InB₃As₄ (P4̄m2, #115)
functional: LDA
mean density of states in a window of roughly ±0.2 eV centred on EF: 0.070 states/eV per atom

lithium aluminum iodide (I4̄, #82)
functional: N12
remark: doubtful: it relaxed to a cell whose proportions differ from the given one's by over 8%
E_f: -0.8 eV per atom

AlPdPt₂ (Fmmm, #69)
functional: MACE-MPA-0 (machine-learned potential)
G_VRH: 56.35 GPa
polycrystalline Young's modulus (Hill): 153.8 GPa
Hill-averaged Poisson ratio: 0.365
polycrystalline P-wave velocity: 4.295 km s⁻¹
vt (polycrystal): 1.979 km s⁻¹
Debye characteristic temperature from elastic data: 268.5 K

ditin trisulfide (R3̄m, #166)
functional: rVV10
remark: without LO-TO splitting
highest Γ-point phonon frequency: 270 1/cm

wolframite-type zinc tungsten oxide, +2% uniaxial strain along [010], other dimensions held
functional: MACE-MPA-0+D3(BJ) (machine-learned potential)
energy relative to the unstrained structure: 2.753 meV/atom
applied uniaxial stress (σ > 0 for tension): 3.726 GPa

Rb₄SSe (P4/mmm, #123), +0.5% biaxial strain in the (001) plane
functional: r2SCAN
lattice strain perpendicular to the (001) planes: -0.377 %

t-zirconium oxide, +1% biaxial strain in the (100) plane
functional: GW (G0W0 from PBEsol)
computed bandgap: 5.7 eV
measured: unstrained ZrO2 (tetragonal, P42/nmc): band gap = 5.8 eV

Al₂In₂PAs₃ (R3m, #160)
functional: HSE06
remark: without LO-TO splitting
highest Γ-point phonon frequency: 375 1/cm

Zn₂OS (I4̄2d, #122)
functional: BEEF-vdW
electron effective mass: 0.15 mₑ

AlIn₂SbAs₂ (P3m1, #156)
functional: PET-MAD-S 1.6 (machine-learned potential)
lowest zone-center optical phonon frequency (negative if imaginary): 37.63 1/cm
direction-averaged lattice contribution to the thermal conductivity at room temperature: 11.31 W/(m·K)
basal-plane (⊥ c) lattice thermal conductivity at room temperature: 12.84 W/(m·K)
c-axis phonon thermal conductivity κph at room temperature: 8.258 W/(m·K)
mean phonon thermal conductivity κph at room temperature, excluding phonon-isotope scattering: 11.34 W/(m·K)

CdAl2Te4 (P-42m)
functional: LDA
mean atomic volume: 30 Å³/atom

ZnAgZr₂ (P4/mmm, #123)
functional: r2SCAN
crystal density: 7.742 g/cm3
⟨dNN⟩: 2.919 Å
a: 3.112 Å
lattice parameter c: 7.878 Å
average distance from the Ag site to its 12 nearest neighbors: 3.054 Å